Calculated properties

formula; system; method; remark; result
amorphous TiO2 with 4.1 OH per nm²; "reaction O-H* + MoCl5 → O-MoCl4* + HCl at a full inhibitor layer of trimethoxy(propyl)silane (bound by Si(nPr)(OMe)3 + H* → SiC5H13O2* + CH4O; 2.0 per nm²), less one molecule per cell,, 1.46 nm² cell, gas at 10 Pa"; transition-state theory on r2SCAN+rVV10; "not checked against measurements; one patch of a glass that a learned potential made; with estimated vibrations"; "log10 of the net rate per site in s⁻¹, ignoring competing reactions (250 °C) 2.3; log10 of the net rate per site in s⁻¹, ignoring competing reactions (400 °C) 2.0; log10 of the net rate per site in s⁻¹, ignoring competing reactions (550 °C) 1.5"
InGaZnO₄ in a low-density amorphous state at 4.75 g/cm³; O atom (bonded to 1 In, 1 Ga and 1 Zn at 1.84 to 2.09 Å), defect-free quenched configuration #3; LAK on r2SCAN geometries; "such values missed their lab check; a learned potential made the glass"; quadrupole coupling C_Q of ¹⁷O 4.31 MHz